First-principles data

Q: What does r2SCAN with HSE06 band edges give for Nb3Sn on an AlSb(110) substrate (remark: this method failed its lab check)?
A: The electron barrier is 0.81 eV and the hole barrier is 0.76 eV.

Q: What does r2SCAN with HSE06 band edges give for TaS2 on a 4H-SiC(000-1) substrate (remark: this method failed its lab check)?
A: The electron barrier is 2.27 eV and the hole barrier is 0.86 eV.

Task: estimate the r2SCAN+rVV10 with HSE06 band edges result for Fm-3m YSb(100) on Pnma GeS(100) (remark: this method failed a lab check: a barrier's change between two metals on one substrate).
Answer: electron barrier 0.86 eV and hole barrier 0.83 eV

Task: estimate the r2SCAN+rVV10 with HSE06 band edges result for P4/mmm MnGa(101) on R3m MoS2(0001) (remark: this method failed a lab check: a barrier's change between two metals on one substrate).
Answer: electron barrier 0.55 eV and hole barrier 0.86 eV

Q: What does r2SCAN with HSE06 band edges give for ScPt on ZnO(0001) (remark: this method failed its lab check)?
A: The electron barrier is -0.95 eV and the hole barrier is 3.45 eV.

Q: What does r2SCAN+rVV10 with HSE06 band edges give for the Rh(110)/cubic ZnS(110) contact (remark: this method failed a lab check: a barrier's change between two metals on one substrate)?
A: The electron barrier is 1.54 eV and the hole barrier is 1.87 eV.

Q: What does r2SCAN+rVV10 with HSE06 band edges give for the Nb4AlC3(0001)/GeSe(100) contact (remark: this method failed a lab check: a barrier's change between two metals on one substrate)?
A: The electron barrier is 0.21 eV and the hole barrier is 1.12 eV.

Task: estimate the r2SCAN with HSE06 band edges result for NiSi2 on Si(001), with segregated Ca (remark: this method failed its lab check).
Answer: electron barrier -0.04 eV and hole barrier 1.15 eV

Task: estimate the r2SCAN+rVV10 with HSE06 band edges result for Re(0001) on ZnTiO3(0001) (ilmenite structure).
Answer: electron barrier 1.82 eV

Task: estimate the r2SCAN with HSE06 band edges result for TaB2 on O-terminated diamond(001) (remark: this method failed its lab check).
Answer: electron barrier 3.83 eV and hole barrier 1.47 eV

Q: What does r2SCAN+rVV10 with HSE06 band edges give for Ni(111)/rock salt-structured MgO(110)?
A: The electron barrier is 3.14 eV.

Q: What does r2SCAN with HSE06 band edges give for Dy on ZnTe(001) (remark: this method failed a lab check: a barrier's change between two contacts on one III–V crystal; this method failed a lab check: a barrier's change between two nitrides or other such compounds on Si or Ge; 4f levels left out)?
A: The electron barrier is 0.72 eV and the hole barrier is 1.24 eV.

Task: estimate the r2SCAN+rVV10 with HSE06 band edges result for the RuAl(100)/SrAu2O4(101) contact (remark: this method failed a lab check: a barrier's change between two metals on one substrate).
Answer: electron barrier 1.45 eV and hole barrier 1.68 eV

Task: estimate the r2SCAN+rVV10 with HSE06 band edges result for Pm-3m ScAl3(110) on C2/c ZrMo2O8(001) (remark: this method failed a lab check: a barrier's change between two metals on one substrate).
Answer: electron barrier 0.38 eV and hole barrier 3.95 eV

Q: What does r2SCAN with HSE06 band edges give for Sc3Si5 on an InAlAs2(001) substrate (remark: this method failed a lab check: a barrier's change between two contacts on one III–V crystal; this method failed a lab check: a barrier's change between two nitrides or other such compounds on Si or Ge)?
A: The electron barrier is 0.41 eV and the hole barrier is 0.95 eV.

Q: What does r2SCAN with HSE06 band edges give for TiB on a c-BN(110) substrate (remark: this method failed its lab check)?
A: The electron barrier is 3.33 eV and the hole barrier is 2.45 eV.